DFT results

| Formula | Case | Functional | Remark | Bader charge of the reacting Si atom at the transition state [e] | Bader charge of the reacting H atom at the transition state [e] |
|---|---|---|---|---|---|
| methylated amorphous SiO2 (a model of SiOCH), with 2.8 Si-CH3 and 1.4 OH per nm² | reaction phenol → OPh* + H* (by O-H scission, opening one of the surface's Si-O bonds), 1.45 nm² cell | r2SCAN+rVV10 | one patch of a glass that a learned potential made; the slab may have a lower form | 3.35 | 0.64 |